{"compound": "BaYCu2Ge2", "space_group": "P-3m1", "system": "neutral Cu-on-Ge antisite, 24-atom cell", "method": "GGA-PBEsol", "average DOS within approximately ±0.4 eV of the Fermi level [states/eV per atom]": 0.442}
{"compound": "Ti5GeSi2", "space_group": "Ama2", "method": "EV93", "average DOS within approximately ±0.4 eV of the Fermi level [states/eV per atom]": 0.686}
{"compound": "hexagonal GaTi4C2S", "space_group": "P-6m2, no. 187", "system": "neutral vacancy on the Ti sublattice (V_Ti) (site 1 of 2), 32 atoms per supercell", "method": "GGA-PBEsol", "average DOS within approximately ±0.4 eV of the Fermi level [states/eV per atom]": 0.375}
{"compound": "CaCu8Zn4", "space_group": "C2/m", "system": "In substituting for Zn, 1 in 8", "method": "r2SCAN meta-GGA", "average DOS within approximately ±0.4 eV of the Fermi level [states/eV per atom]": 0.338}
{"compound": "Sc3ZrCo8", "space_group": "R3m", "method": "HSEsol", "average DOS within approximately ±0.4 eV of the Fermi level [states/eV per atom]": 0.690}
{"compound": "rhombohedral FeV3Nb2", "space_group": "R-3m, no. 166", "system": "substitutional Mo on the Fe site (Mo_Fe), 1-in-4 replacement", "method": "revTPSS", "average DOS within approximately ±0.4 eV of the Fermi level [states/eV per atom]": 0.903}
{"compound": "rhombohedral Cu3Ni5", "space_group": "R-3m, no. 166", "system": "neutral vacancy on the Ni sublattice (V_Ni) (site 2 of 3), 32 atoms per supercell", "method": "r2SCAN meta-GGA", "average DOS within approximately ±0.4 eV of the Fermi level [states/eV per atom]": 0.962, "spin polarisation of the electronic states near the Fermi level [%]": -59.53, "total magnetic moment per cell [μB]": 9.77, "maximum local spin moment [μB]": 0.594}
{"compound": "tetragonal Al4Ag5", "space_group": "I4/mmm, no. 139", "method": "r2SCAN meta-GGA", "average DOS within approximately ±0.4 eV of the Fermi level [states/eV per atom]": 0.248}